wurtzite GaN with Mg on 12.5% of the cation sites and Sn on 12.5% of the cation sites (stress-free, one quasi-random Ga36Mg6Sn6N48 cell, single domain) was studied in DFT-r2SCAN (remark: not checked against measurements), where its C11 equals 315 GPa, its C12 equals 122 GPa, its C13 equals 92 GPa, its C33 equals 326 GPa and its C44 equals 85 GPa.

The Va_In–Hᵢ complex in indium monophosphide (charge -1, spin 1/2, about Cs symmetry, nucleus: H with 1 P at 1.42 Å, part of the defect, 3.41 Å from the atom with the most spin) was studied in r²SCAN on HSE06 geometries, where its isotropic component of the ¹H hyperfine tensor equals 0.99 MHz, its electron–nuclear dipolar coupling A_dip of ¹H (A∥ = A_iso + 2A_dip) equals 1.82 MHz and its Voronoi atomic spin population ρ equals 0.011 electrons.

Within r²SCAN on r²SCAN+rVV10 geometries, intact adsorbed HNMe2 on bare W(110) (coverage 0.88 per nm²) is found to have a work function after adsorption of 3.96 eV.

N₂H₄ on clean β-Si₃N₄(0001) (not dissociated, surface concentration 0.67E14 cm-2) was studied in HSE06-D3//r²SCAN+rVV10 (remark: not checked against measurements; the surface is metastable, as it has a lower form), where its adsorption energy E_ads (negative = exothermic) equals -3.09 eV.

the 8-formula-unit perovskite BaTiO₃ cell containing 1 Ca in place of Ti and 1 vacant O site (most favorable arrangement found, cell and ions relaxed, space group Pm, pseudo-cubic axes with a ≤ b ≤ c, monodomain fixed-strain response at 0 K) was studied in DFT (LDA) (remark: the same calculation in r2SCAN+rVV10 missed its lab check; functionals give different space groups; the cell is polar, so this may be a frozen ferroelectric's response), where its minimum eigenvalue of the total (electronic + ionic) dielectric tensor equals 23.4 and its maximum principal static relative permittivity equals 173.

the gas-phase dissociative electron attachment e⁻ + SePhCl → SeCl⁻ + Ph was studied in r²SCAN-D4//ωB97X-D3(BJ) (remark: not checked against measurements), where its thermochemical threshold at 0 K equals 0.58 eV.

the elementary step cyclo[CCH₂CH₂CHCHCH₂CH₂CH]* + O* -> cyclo[CCH₂CH₂CHCHCH₂CHCH]* + OH* on the Rh(100) surface was studied in RPBE//rev-vdW-DF2 (remark: not checked against measurements), where its ΔE_rxn (species adsorbed separately) equals -0.62 eV.

Within G0W0@ωB97X-D3(BJ)//ωB97X-D3(BJ), gaseous IMe (name: 1,3-dimethylimidazol-2-ylidene) is found to have a binding energy of occupied level 13, counted from the highest, with levels of like energy grouped of 18.7 eV and a binding energy of occupied level 14, counted from the highest, with levels of like energy grouped of 19.5 eV.

The band of the skeletal bend at Al bonded to C and three O (mixed with the Ga-O stretch of O bonded to Al, Ga and Zn; the higher in wavenumber of 2 such; one mode per cell) at the reacting site before the step O-AlMe(OiPr)* + H2O → O-Al(OH)(OiPr)* + CH4 (earlier: AlMe2(OiPr) monomer binds at O-H and loses Me as CH4) on InGaZnO₄ (amorphous, surface OH: 6.9 nm⁻²) (A_cell = 1.2 nm²) was studied in rev-vdW-DF2 (remark: not checked against measurements; one small patch, and a learned potential made the glass; less sure, as it couples to atoms that were held), where its infrared band strength per cell for out-of-plane polarisation equals 44 km/mol.

An O atom (bonded to 3 Ga; 3.01 Å from the defect) at an O vacancy holding one H (charge +1; as H on metal; the missing O was bonded to 3 Ga; nearest metals Ga at 1.8 Å, Ga at 2.3 Å, Ga at 3.1 Å, Zn at 3.1 Å and Ga at 3.5 Å) in amorphous Ga-Zn oxide (Ga:Zn = 5:1) was studied in DFT-r2SCAN (remark: such values missed their lab check; a learned potential made the glass), where its NQCC C_Q for ¹⁷O equals 5.35 MHz and its quadrupolar asymmetry equals 0.42.

ZnO (P63mc) with As on 1.39% of the Zn sites (5.9×10²⁰ cm⁻³) (periodic array of neutral dopants, at the undoped r2SCAN lattice, site symmetry m, no spin-orbit coupling) was studied in TASK on r²SCAN geometries (remark: the same calculation in HSE06 missed its lab check; another form is close in energy, and other methods may prefer it), where its Fermi energy EF above the valence-band maximum (VBM) equals 2.861 eV, its energy upshift ΔE of the fundamental absorption edge equals 0.887 eV, its electron optical effective mass equals 0.419 m_e and its bare plasma energy equals 1.39 eV.

The C_O–Si_Hf complex in monoclinic hafnium dioxide (No. 14) (at the O site with 4 Hf neighbors (average distance 2.20 Å), spin moment 0 μB in the 0 charge state and 1 μB in the -1 charge state) was studied in DFT-r2SCAN (remark: it has rearranged away from the named sites; one charge is never the lowest (negative U); a lower electronic state was found; one vibration describes it poorly; from an extrapolated curve; such values missed their lab check), where its electron–phonon coupling strength (Huang–Rhys factor) in charge state -1, from the geometry of charge state 0 equals 73.

F on O's site next to a vacancy of O in α-quartz SiO2 (P3221) (net spin 1 μB at charge +2 and 0 μB at charge +1, in a metastable form at charge +1) was studied in DFT-r2SCAN (remark: one charge is never the lowest (negative U); the pair isn't bound at some charges; such values missed their lab check), where its structural relaxation energy of the q = +2 state from the atomic positions of the q = +1 state equals 1.57 eV, its electron–phonon coupling strength (Huang–Rhys factor) in charge state +2, from the geometry of charge state +1 equals 36, its accepting-mode phonon energy ħΩ for charge state +2, along the +2/+1 configuration coordinate equals 38 meV, its structural relaxation energy of the q = +1 state from the atomic positions of the q = +2 state equals 1.84 eV, its electron–phonon coupling strength (Huang–Rhys factor) in charge state +1, from the geometry of charge state +2 equals 52 and its accepting-mode phonon energy ħΩ for charge state +1, along the +2/+1 configuration coordinate equals 31 meV.

the gas-phase ion-pair formation e⁻ + Sb(SiMe3)Cl2 → SbCl2⁻ + SiMe3⁺ + e⁻ was studied in B2GP-PLYP-D3(BJ)//ωB97X-D3(BJ) (remark: not checked against measurements; a ground state's spin is unsure), where its thermochemical threshold at 0 K equals 6.93 eV.

surface dissociation of AlH₂(acac)* into AlH₂* and acac* on Al-terminated NiAl(100) (acac: acetylacetonate) was studied in harmonic transition-state theory on RPBE//rev-vdW-DF2 (remark: a bond is so stretched that an adsorbate may be little more than its pieces), where its log10(k1/s⁻¹), forward step, T = 200 °C equals 5.7, its log10(k1/s⁻¹), forward step, T = 300 °C equals 7.1 and its log10(k1/s⁻¹), forward step, T = 400 °C equals 8.1.

An O atom (bonded to 4 In; 3.25 Å from the defect) at interstitial H (charge +1; as a hydroxyl; nearest metals In at 2.6 Å, In at 2.7 Å, In at 2.8 Å, In at 2.9 Å and In at 3.0 Å) in amorphous indium zinc oxide with an atomic In:Zn ratio of 5:1 was studied in HSE06 on r²SCAN geometries (remark: such values missed their lab check; a learned potential made the glass), where its NQCC C_Q for ¹⁷O equals -3.34 MHz.

Ru(CO)₄ + H₂S → RuH(SH)(CO)₄ (gas phase, oxidative addition) was studied in transition-state theory with Eckart tunneling on PW6B95-D3(BJ)//ωB97X-D3(BJ) (remark: the same calculation in ωB97M-V missed its lab check on rates; overstated, as the saddle lies below the reactants; may be far slower at low pressure), where its log10 of the high-pressure-limit rate constant (cm³ molecule⁻¹ s⁻¹) at 100 °C equals -11.5, its log10 of the high-pressure-limit rate constant (cm³ molecule⁻¹ s⁻¹) at 200 °C equals -11.9, its log10 of the high-pressure-limit rate constant (cm³ molecule⁻¹ s⁻¹) at 300 °C equals -12.1 and its log10 of the high-pressure-limit rate constant (cm³ molecule⁻¹ s⁻¹) at 400 °C equals -12.2.

Within HSE06 on r²SCAN geometries, an In atom (bonded to 5 O; to 6 O without the defect; 2.66 Å from the defect) at an O vacancy (charge +2; the missing O was bonded to 2 In and 1 Zn; nearest metals Zn at 2.4 Å, Zn at 2.6 Å, In at 2.7 Å, In at 3.0 Å and In at 3.1 Å) in amorphous In-Ga-Zn-O (In:Ga:Zn = 2:1:3) (remark: such values missed their lab check, which had only other elements; a learned potential made the glass) is found to have a ¹¹⁵In quadrupolar coupling constant C_Q of 322 MHz.

Within DFT-HSE06, Y on Al's site next to a vacancy of N in wurtzite AlN (P63mc) (charge 0, spin 1/2, about Cs symmetry, nucleus: Al with 3 N at 1.87 to 1.92 Å, 2.93 Å from the atom with the most spin) is found to have a ²⁷Al quadrupolar coupling constant of 7.78 MHz, a η_EFG of 0.21, a Voronoi atomic spin population ρ of 0.244 electrons, a s-orbital spin population in the atom's PAW sphere of 0.030 electrons, a p-projected spin magnetization within the atom's PAW sphere of 0.059 electrons and a d-projected spin magnetization within the atom's PAW sphere of 0.007 electrons.

the reaction CoCp(CO)2* + O* → Co(CO)2* + cyclo[CH(O)CHCHCHCH]* on Co(0001) was studied in harmonic transition-state theory on rev-vdW-DF2 (remark: this method missed its lab check on barriers; the path may rise further; a lower path, on which other bonds change too, may exist; only an estimate, as no saddle converged), where its log10 of the forward reaction rate per site in s⁻¹ at unit coverages and 200 °C equals -16.2, its log10 of the forward reaction rate per site in s⁻¹ at unit coverages and 300 °C equals -11.3, its log10 of the forward reaction rate per site in s⁻¹ at unit coverages and 400 °C equals -7.8 and its log10(k_rev/s⁻¹) at 300 °C, per site at unit coverages equals -2.7.

A Zn atom (bonded to 4 O and 1 H; to 4 O without the defect; 1.72 Å from the defect) at interstitial H (charge -1; as H on metal; nearest metals Zn at 1.7 Å, Zn at 1.7 Å, Ga at 2.6 Å, Ga at 3.0 Å and Zn at 3.6 Å) in amorphous In-Ga-Zn-O (In:Ga:Zn = 1:3:2) was studied in HSE06 on r²SCAN geometries (remark: such values missed their lab check; a learned potential made the glass; usually not the lowest form at this charge), where its C_Q (e²qQ/h) of ⁶⁷Zn equals 30.5 MHz.

Within r²SCAN+rVV10, the etch step (*Si)2(*SiH)SiH + Br(g) → (*Si)2(*SiH)Si• + HBr(g) (Br• taking H) on (2×1) Si(100) with one hydrogen atom chemisorbed on each atom of the surface dimers (1.18 nm² slab model) (remark: this method missed its lab check on barriers; a barrierless path may exist; a lower path may exist; semilocal DFT tends to lower or remove radicals' barriers; the saddle may be that of another motion; without the halogen atom's spin-orbit coupling) is found to have a saddle-point energy relative to the separated-reactant asymptote of -0.81 eV.

C-doped Pca2₁ ZrO₂ with C substituting on 1.56% of the anion sublattice and compensating O vacancies on 1.56% of O sites (mechanically free Zr₃₂CO₆₂ cell, single-domain switching by way of Pbcm, oxygen traversing the cation layers) was studied in DFT (LDA) (remark: the same calculation in r2SCAN+rVV10 missed its lab check; real films switch at far lower fields), where its intrinsic Ec from the steepest slope of the path (forward) equals 16.1 MV/cm and its intrinsic coercive field from the maximum slope of the switching path, backward equals 16.1 MV/cm.

Within DD-PBE0 on r²SCAN geometries, an extra Pt atom in amorphous Si3N4 (charge 0, mean over cells' lowest sites) (remark: not checked against measurements; a learned potential made the glass; the guest binds to a flaw of the glass in some cells; the glass settled further in some cells) is found to have a dissolution energy with respect to a free Pt atom of -3.74 eV.

the homogeneous gas-phase protolytic reaction between HfCl₄ and PH₃ producing Hf(PH₂)Cl₃ and HCl was studied in ωB97M-V//ωB97X-D3(BJ) (remark: this method missed its lab check on transition metals' reaction enthalpies), where its ΔH_rxn at 298 K equals 144.7 kJ/mol, its Gibbs free energy of reaction at 100 °C and 1 bar equals 136.8 kJ/mol, its Gibbs free energy of reaction at 200 °C and 1 bar equals 134.6 kJ/mol, its Gibbs free energy of reaction at 300 °C and 1 bar equals 132.2 kJ/mol and its Gibbs free energy of reaction at 400 °C and 1 bar equals 129.7 kJ/mol.

A Cl atom (in Cl3Hf; bonded to Hf; accepting an H bond from O; one of 2 alike) of reacted HfCl4 (split into Cl3Hf (on In and O) and Cl (on In)) on hydroxylated bixbyite In2O3(111), with 3.4 bridging OH per nm² (coverage 0.56 per nm²) was studied in r²SCAN on r²SCAN+rVV10 geometries (remark: other products may be lower), where its ground-state q_Bader(Cl) equals -0.66 e, its Bader charge on Cl in the core-hole state, including the charge of the hole equals 0.06 e, its adsorbate Bader electron gain in the core-hole state (overstates charge transfer) equals 0.25 and its max–min spread in initial-state Cl 2p3/2 chemical shifts among like atoms equals 0.08 eV.

Within LC-ωPBE-D3(BJ)/SMD//B3LYP-D4 with no outer waters and a literature proton hydration energy, the dissociation of aqueous [Ca(C₄H₄O₆)(H₂O)₅] into H⁺ and [Ca(C₄H₄O₆)(OH)(H₂O)₄]⁻ (ligand, in any protonation state: L-tartrate) (remark: the same calculation in ωB97M-V/SMD missed its lab check; the method's mean absolute error on like measurements is 4.1 log units) is found to have an acid dissociation constant (pKa) at 25 °C of 17.9.

gaseous GaCl3(AsH3) (name: (arsine)trichlorogallium) was studied in binary-encounter-Bethe (BEB) theory on G0W0 levels//ωB97X-D3(BJ) (remark: not checked against measurements), where its Maxwellian-averaged ionization rate coefficient at an electron temperature of 2 eV equals 3.7e-16 m³/s, its Maxwellian-averaged ionization rate coefficient at an electron temperature of 3 eV equals 3.5e-15 m³/s, its Maxwellian-averaged ionization rate coefficient at an electron temperature of 5 eV equals 2.5e-14 m³/s and its Maxwellian-averaged ionization rate coefficient at an electron temperature of 10 eV equals 1.3e-13 m³/s.

The band of the Ru-O stretch of O bonded to C and Ru (2 modes per cell) at the reacting site after the step W(CO)6 → W(CO)5* + CO* on clean Ru(0001) (A_cell = 1.0 nm²) was studied in rev-vdW-DF2 (remark: such values missed their lab check in r2SCAN+rVV10; the product may have lower forms), where its intensity-weighted harmonic frequency ΣI_iω_i/ΣI_i equals 315 1/cm.

Within r²SCAN+rVV10, a surface As atom (bonded to 2 Ga and In, and to Si of the adsorbate; 0.5 Å below the adsorbate-free surface's top heavy atom) beside reacted SiCl4 (split into Cl3Si (on As) and Cl (on Ga)) on bare In0.5Ga0.5As(110) (coverage 0.69 per nm²) (remark: the alloy is an ordered stand-in; other products may be lower) is found to have a shortest As–Ga bond length of 2.50 Å, an As-Ga bond length (max) of 2.61 Å, an As-In bond distance of 2.66 Å and a distance from surface As to the bonded Si atom of the adsorbate of 2.31 Å.

Within r²SCAN+rVV10, a lone hafnium adatom on monolayer WS₂ (remark: this method missed its lab check on metal adatoms; functionals disagree on its spin; one such structure, met by chance) is found to have an Ead from the free atom, after surface incorporation or rearrangement of -4.228 eV.

(Si, Ce) co-doped monoclinic HfO₂ (P21/c) with 3.12% Si and 3.12% Ce on the cation sites (fully relaxed Hf₃₀SiCeO₆₄ supercell, one special quasi-random structure) was studied in r²SCAN+rVV10, where its average QTAIM atomic charge of Si equals 3.28 e, its average QTAIM atomic charge of Hf equals 2.72 e, its average QTAIM atomic charge of Ce equals 2.41 e and its average QTAIM atomic charge of O equals -1.36 e.